First-principles data

When gaseous MoCpBr (name: bromo(cyclopentadienyl)molybdenum) is calculated with ωB97X-D3(BJ), the shortest center-to-ligand Mo-C distance is 2.156 Å, the longest Mo(center)–C(ligand) distance is 2.297 Å, the r(Mo-Br) is 2.437 Å and the angle between the Mo–Br bond and the Mo–Cp centroid vector is 174 degrees.

We ran optB88-vdW//rev-vdW-DF2 on an adlayer of atomic Cl on Ni/Si-terminated NiSi(010) (axes b < a < c) (1.16 nm² cell) (remark: not checked against measurements) and found that its adsorbate formation energy averaged over the layer, 11.3 nm⁻², with the chemical potential set by Cl2(g) is -1.58 eV.

When the reaction Si-F + HCl → Si-Cl + HF of one molecule with one Si-F bond in fluorine-doped silicate glass (SiOF) with 7 at% F (Si36F8O68 supercell) (at one 1.58 Å bond picked for a low transition state, with the attacked Si bonded to F at 1.58, O at 1.60, O at 1.61 and O at 1.61 Å, and the leaving F to 1 Si) is calculated with PBE0-D3(BJ) on r2SCAN+rVV10 geometries (remark: not checked against measurements; the glass is a bond-switching model), the encounter complex energy relative to the infinitely separated molecule and glass is -0.19 eV.

When the etch step (*O)3Si(CH3) + HF(g) + NH3(g) → (*O)2SiF(CH3) + *OH + NH3(g) (HF breaking the Si-O back bond, with NH3 as the proton's relay) on amorphous SiO2 with 4.1 Si-CH3 per nm² (at the Si that starts bonded to O at 1.61, O at 1.64, O at 1.66 and C at 1.84 Å, whose 1.66 Å bond breaks, 1.45 nm² cell) is calculated with HSE06-D3(BJ)//r2SCAN+rVV10 with a CCSD(T) cluster correction (remark: r2SCAN+rVV10 missed its lab check on barriers; may include the release of crowding strain; one patch of a glass that a learned potential made; one site of one small amorphous model), the E_act (adsorbed reactants → TS) is 0.52 eV, the barrier height relative to the separated reactants is -0.55 eV and the E(TS) − E(adsorbed products) is 1.67 eV.

We ran rev-vdW-DF2 on the reaction Rh(cod)(Cp)* → Rh(Cp)* + cod* on Rh(111) (cod: 1,5-cyclooctadiene) (remark: this method puts whole depositions too far uphill) and found that its reaction energy with each species adsorbed separately is -1.18 eV.

We ran r2SCAN on r2SCAN+rVV10 geometries on a C atom (bonded to 3 H and N; one of 8 alike) of intact adsorbed Zr(NMe2)4 on clean TiN(100) slab (coverage 0.86 per nm²) (remark: the hole is probably overscreened in this small cell) and found that its Bader charge of C with the core hole (hole charge included) is -0.81 e and its screening electrons gained by the adsorbate with the core hole (Bader count, which overstates charge transfer) is 0.63.

When decomposition of adsorbed CNH2 to adsorbed NH2 and adsorbed atomic carbon on the Ni(111) surface is calculated with RPBE//rev-vdW-DF2, the activation energy from the adsorbed reactant is 2.02 eV.

When bcc Mo(211) roughened by a half-monolayer strip of its own atoms between two straight steps (steps about 13.4 Å apart, 73 Å² surface cell) is calculated with r2SCAN + Boltzmann transport (remark: this method missed its lab check), the degree of diffuse electron scattering, 1 - p (0 when purely specular) is 0.560, the (ρ_film − ρ0)·t/2 for a thick film with two identical surfaces, averaged over current directions is 6.42 μΩ cm nm, the per-surface coefficient of the 1/thickness term in thick-film resistivity along [1-1-1], parallel to the step edges is 4.41 μΩ cm nm and the Δρ·d per surface (thick-film limit, current along [01-1], across the steps) is 8.41 μΩ cm nm.